Computed values

| formula | system | functional | remark | result |
|---|---|---|---|---|
| SiO2/Si0.75Ge0.25(001) interface with the Si0.75Ge0.25 strained to Si | Si dangling bond (backed by two Si and one Ge, a centre of the Pb family) near the interface, 0.9 Å into the Si0.75Ge0.25 from interface 1, total charge 0, reaction: Si-H + HCl → Si-Cl + H2 | r²SCAN+rVV10 | one path at one site in one model; not checked against measurements | energy of the initial state with respect to a lone neutral passivated site and a free HCl molecule 0.23 eV; transition-state energy relative to the isolated neutral passivated site and gas-phase HCl 1.09 eV; energy of the final state with respect to the neutral passivated site alone and a free HCl molecule -0.63 eV; energy of the separated products relative to the separated reactants -0.79 eV |
| a Si dangling bond (backed by three O) near the interface of SiO2 on Si(001) (model 2) | 2.6 Å into the amorphous SiO2 from interface 1, total charge 0, reaction: Si-H + HCl → Si-Cl + H2 | r2SCAN | one path at one site in one model; not checked against measurements | energy of the initial state with respect to a lone neutral passivated site and a free HCl molecule -0.03 eV; transition-state energy relative to the isolated neutral passivated site and gas-phase HCl 1.92 eV; energy of the final state with respect to the neutral passivated site alone and a free HCl molecule -0.44 eV; energy of the separated products relative to the separated reactants -0.43 eV |
| Si DB (back bonds: 2 Ge, 1 O) near the HfO2/SiO2/Si0.75Ge0.25(001) interface (Si0.75Ge0.25 pseudomorphic to Si) | 0.4 Å into the Si0.75Ge0.25 from interface 4, the lower (001) face of Si0.75Ge0.25 against SiO2, total charge 0, reaction: among the atoms of Si-H + HCl, a step that breaks Si-H, O-H and Hf-Cl and forms Si-Cl and H-H | RPBE | one path at one site in one model; not checked against measurements | energy of the initial state with respect to a lone neutral passivated site and a free HCl molecule -0.75 eV; energy of the separated products relative to the separated reactants -0.50 eV |
| threefold-coordinated C atom (Si_3≡C•) near the interface of SiO2 on polar 4H-SiC faces | 0.8 Å into the 4H-SiC from interface 2, the C face, (000-1), of 4H-SiC against SiO2, total charge 0, reaction: C-H + HCl → C-Cl + H2 | r2SCAN | one path at one site in one model; not checked against measurements | energy of the initial state with respect to a lone neutral passivated site and a free HCl molecule 0.21 eV; transition-state energy relative to the isolated neutral passivated site and gas-phase HCl 6.43 eV; energy of the final state with respect to the neutral passivated site alone and a free HCl molecule 2.62 eV; energy of the separated products relative to the separated reactants 2.56 eV |